[rev-vdW-DF2] TaF adsorbed on F-precovered (8.6 nm⁻²) Al-terminated Al₃Ta(110), slab area 1.4 × 10⁻¹⁴ cm² per cell (remark: the surface itself rearranges; the layer rearranges into a higher form than its reference, and a lower one may exist): nearest surface Al distance from adsorbate Ta = 2.64 angstrom, minimum Ta(ads)-Ta(surf) bond distance = 2.86 angstrom, d(Ta–F) in the adsorbate = 1.88 angstrom